DFT results

DFT-r2SCAN run on zinc-blende GeSi (F-43m), Fe on Ge's site, ordered model, charge -1, 1 unpaired electron (remark: rough, as its electronic state depends on the k-points) finished: off-center displacement of Fe = 0.07 angstrom
DFT-r2SCAN run on wurtzite AlN (P63mc, #186), Fe_{Al}, defect charge -1, spin magnetic moment 4 μB finished: off-center displacement of Fe = 0.02 angstrom
DFT-r2SCAN run on 4H-SiC (P63mc), Fe on C's site, 4H polytype, quasi-cubic (k) C site, charge +2, 2 unpaired electrons, Fe relaxed off the site finished: off-center displacement of Fe = 1.00 angstrom
DFT-r2SCAN run on BN (F-43m), Fe on B's site, neutral, 5 unpaired electrons finished: off-center displacement of Fe = 0.00 angstrom